Within r²SCANh, chalcopyrite BeSiP2 is found to have a theoretical minimum direct energy gap of 1.93 eV and a density of 2.47 g/cm3.